DFT results

Cu2HgSiSeS3 [Cm], electrons; r2SCAN + SOC (remark: The undoped crystal's own electrons and holes change the coefficient by 10 μV/K or more up to 10¹⁹ per cm³ at 900 K, and the second set's often at heavier doping and lower temperature too. Those values hang on the gap, and on giving electrons and holes the same relaxation time. r2SCAN usually makes a gap too narrow. HSE06 gives these bands a gap of 1.39 eV); maximum PF/τ at room temperature with a Seebeck coefficient of at least 100 μV/K in magnitude 1.6 ×10¹⁰ W/(m K² s); maximum PF/τ at 600 K with a Seebeck coefficient of at least 100 μV/K in magnitude 10 ×10¹⁰ W/(m K² s)
monoclinic SrGe$_3$S$_4$ [Pm], holes; HSE06 + SOC; maximum power factor divided by relaxation time at room temperature 6.8 ×10¹⁰ W/(m K² s); maximum power factor divided by relaxation time at 600 K 16 ×10¹⁰ W/(m K² s); maximum power factor divided by relaxation time at 900 K 27 ×10¹⁰ W/(m K² s)
monoclinic ordered Mg$_{0.5}$Zn$_{0.5}$S [Cm], holes; r2SCAN + SOC; maximum power factor divided by relaxation time at room temperature 20 ×10¹⁰ W/(m K² s); maximum power factor divided by relaxation time at 600 K 49 ×10¹⁰ W/(m K² s); maximum power factor divided by relaxation time at 900 K 72 ×10¹⁰ W/(m K² s)
trigonal AlSiSe$_3$ [P$\bar{3}$1m], holes; r2SCAN + SOC; maximum power factor divided by relaxation time at room temperature 24 ×10¹⁰ W/(m K² s); maximum power factor divided by relaxation time at 600 K 38 ×10¹⁰ W/(m K² s); maximum power factor divided by relaxation time at 900 K 46 ×10¹⁰ W/(m K² s)
rhombohedral magnesium nitride [R$\bar{3}$c], holes; HSE06 + SOC; maximum PF/τ at room temperature with a Seebeck coefficient of at least 100 μV/K in magnitude 12 ×10¹⁰ W/(m K² s)
tetragonal zinc tin arsenide [P$\bar{4}$m2], holes; HSE06 + SOC; maximum power factor divided by relaxation time at room temperature 6.9 ×10¹⁰ W/(m K² s); maximum power factor divided by relaxation time at 600 K 25 ×10¹⁰ W/(m K² s); maximum power factor divided by relaxation time at 900 K 52 ×10¹⁰ W/(m K² s)
BaZn2O3 [Immm], electrons; HSE06 + SOC; maximum power factor divided by relaxation time at room temperature 2.3 ×10¹⁰ W/(m K² s); maximum power factor divided by relaxation time at 600 K 6.4 ×10¹⁰ W/(m K² s); maximum power factor divided by relaxation time at 900 K 12 ×10¹⁰ W/(m K² s)
orthorhombic ZrHf$_2$N$_4$ [Cmcm], electron carriers; r2SCAN + SOC (remark: The undoped crystal's own electrons and holes change the coefficient by 10 μV/K or more up to 10¹⁸ per cm³ at 300 K, up to 10¹⁹ at 600 K and up to 10²⁰ at 900 K, and the second set's often at heavier doping and lower temperature too. Those values hang on the gap, and on giving electrons and holes the same relaxation time. r2SCAN usually makes a gap too narrow. HSE06 gives these bands a gap of 0.72 eV); maximum power factor divided by relaxation time at room temperature 5.0 ×10¹⁰ W/(m K² s); maximum power factor divided by relaxation time at 600 K 12 ×10¹⁰ W/(m K² s); maximum power factor divided by relaxation time at 900 K 20 ×10¹⁰ W/(m K² s)